Simulation summary

gas-phase reaction Ti(NH2)3(NMe2) → Ti(NH2)2(NMe2) + NH2 by a collision-limit estimate on ωB97M-V//PBE0-D3(BJ) (remark: not checked against measurements) -> log10 of the upper limit to the high-pressure-limit rate constant (s⁻¹) at 200 °C -20.3, log10 of the upper limit to the high-pressure-limit rate constant (s⁻¹) at 300 °C -13.6, log10 of the upper limit to the high-pressure-limit rate constant (s⁻¹) at 400 °C -8.9
gas-phase reaction SbCl → Sb + Cl by a collision-limit estimate on ωB97M-V//PBE0-D3(BJ) (remark: not checked against measurements) -> log10 of the upper limit to the high-pressure-limit rate constant (s⁻¹) at 200 °C -19.2, log10 of the upper limit to the high-pressure-limit rate constant (s⁻¹) at 300 °C -13.3, log10 of the upper limit to the high-pressure-limit rate constant (s⁻¹) at 400 °C -9.2
the gas-phase reaction AlH2F → AlHF + H by a collision-limit estimate on CCSD(T)//PBE0-D3(BJ) (remark: not checked against measurements) -> log10 of the upper limit to the high-pressure-limit rate constant (s⁻¹) at 200 °C -22.4, log10 of the upper limit to the high-pressure-limit rate constant (s⁻¹) at 300 °C -15.5, log10 of the upper limit to the high-pressure-limit rate constant (s⁻¹) at 400 °C -10.7
gas-phase reaction TaO(NEtMe)3 → TaO(NEtMe)2 + NEtMe by a collision-limit estimate on PBE0-D3(BJ) (remark: not checked against measurements) -> log10 of the upper limit to the high-pressure-limit rate constant (s⁻¹) at 200 °C -19.9, log10 of the upper limit to the high-pressure-limit rate constant (s⁻¹) at 300 °C -12.8, log10 of the upper limit to the high-pressure-limit rate constant (s⁻¹) at 400 °C -7.9
gas-phase reaction IrCp(C2H4)2 → Ir(C2H4)2 + Cp by a collision-limit estimate on ωB97M(2)//PBE0-D3(BJ) (remark: not checked against measurements; far from the other functionals) -> log10 of the upper limit to the high-pressure-limit rate constant (s⁻¹) at 200 °C -23.7, log10 of the upper limit to the high-pressure-limit rate constant (s⁻¹) at 300 °C -16.1, log10 of the upper limit to the high-pressure-limit rate constant (s⁻¹) at 400 °C -10.7
gas-phase reaction GaMeCl2 → GaMeCl + Cl by a collision-limit estimate on r2SCAN-D4//PBE0-D3(BJ) (remark: not checked against measurements) -> log10 of the upper limit to the high-pressure-limit rate constant (s⁻¹) at 200 °C -29.7, log10 of the upper limit to the high-pressure-limit rate constant (s⁻¹) at 300 °C -21.6, log10 of the upper limit to the high-pressure-limit rate constant (s⁻¹) at 400 °C -15.9
gas-phase reaction SnCl2(OMe2) → SnCl2 + Me2O by a collision-limit estimate on r2SCAN-D4//PBE0-D3(BJ) (remark: not checked against measurements) -> log10 of the upper limit to the high-pressure-limit rate constant (s⁻¹) at 200 °C 9.8, log10 of the upper limit to the high-pressure-limit rate constant (s⁻¹) at 300 °C 11.1, log10 of the upper limit to the high-pressure-limit rate constant (s⁻¹) at 400 °C 12.1
gas-phase reaction BMe3(NHMe2) → BMe3 + HNMe2 by a collision-limit estimate on ωB97M-V//PBE0-D3(BJ) (remark: not checked against measurements; at the collision or kT/h limit) -> log10 of the upper limit to the high-pressure-limit rate constant (s⁻¹) at 400 °C 13.1
gas-phase reaction SiCl2(NMe2)2 → SiCl(NMe2)2 + Cl by a collision-limit estimate on ωB97M-V//PBE0-D3(BJ) (remark: not checked against measurements) -> log10 of the upper limit to the high-pressure-limit rate constant (s⁻¹) at 200 °C -36.3, log10 of the upper limit to the high-pressure-limit rate constant (s⁻¹) at 300 °C -26.9, log10 of the upper limit to the high-pressure-limit rate constant (s⁻¹) at 400 °C -20.3
the gas-phase reaction WCl5(OH) → WCl5 + OH by a collision-limit estimate on r2SCAN-D4//PBE0-D3(BJ) (remark: not checked against measurements; spin-orbit coupling is treated only roughly) -> log10 of the upper limit to the high-pressure-limit rate constant (s⁻¹) at 200 °C -15.5, log10 of the upper limit to the high-pressure-limit rate constant (s⁻¹) at 300 °C -9.7, log10 of the upper limit to the high-pressure-limit rate constant (s⁻¹) at 400 °C -5.7
the gas-phase reaction NbCl5(PH3) → NbCl5 + PH3 by a collision-limit estimate on ωB97M-V//PBE0-D3(BJ) (remark: not checked against measurements) -> log10 of the upper limit to the high-pressure-limit rate constant (s⁻¹) at 200 °C 11.7, log10 of the upper limit to the high-pressure-limit rate constant (s⁻¹) at 300 °C 12.8
gas-phase reaction SiF → Si + F by a collision-limit estimate on ωB97M-V//PBE0-D3(BJ) (remark: not checked against measurements) -> log10 of the upper limit to the high-pressure-limit rate constant (s⁻¹) at 200 °C -50.1, log10 of the upper limit to the high-pressure-limit rate constant (s⁻¹) at 300 °C -38.7, log10 of the upper limit to the high-pressure-limit rate constant (s⁻¹) at 400 °C -30.7
gas-phase reaction SiEtF3 → SiEtF2 + F by a collision-limit estimate on ωB97M-V//PBE0-D3(BJ) (remark: not checked against measurements) -> log10 of the upper limit to the high-pressure-limit rate constant (s⁻¹) at 200 °C -57.9, log10 of the upper limit to the high-pressure-limit rate constant (s⁻¹) at 300 °C -44.7, log10 of the upper limit to the high-pressure-limit rate constant (s⁻¹) at 400 °C -35.5
gas-phase reaction SiCl2(NMe2)2 → SiCl2(NMe2) + NMe2 by a collision-limit estimate on ωB97M-V//PBE0-D3(BJ) (remark: not checked against measurements) -> log10 of the upper limit to the high-pressure-limit rate constant (s⁻¹) at 200 °C -25.3, log10 of the upper limit to the high-pressure-limit rate constant (s⁻¹) at 300 °C -17.3, log10 of the upper limit to the high-pressure-limit rate constant (s⁻¹) at 400 °C -11.7
gas-phase reaction AlMe2Cl(OH2) → AlMe2Cl + H2O by a collision-limit estimate on CCSD(T)//PBE0-D3(BJ) (remark: not checked against measurements) -> log10 of the upper limit to the high-pressure-limit rate constant (s⁻¹) at 200 °C 8.2, log10 of the upper limit to the high-pressure-limit rate constant (s⁻¹) at 300 °C 9.7, log10 of the upper limit to the high-pressure-limit rate constant (s⁻¹) at 400 °C 10.6
gas-phase reaction Ga(SiMe3)Cl2 → GaCl2 + SiMe3 by a collision-limit estimate on ωB97M-V//PBE0-D3(BJ) (remark: not checked against measurements) -> log10 of the upper limit to the high-pressure-limit rate constant (s⁻¹) at 200 °C -15.8, log10 of the upper limit to the high-pressure-limit rate constant (s⁻¹) at 300 °C -9.8, log10 of the upper limit to the high-pressure-limit rate constant (s⁻¹) at 400 °C -5.6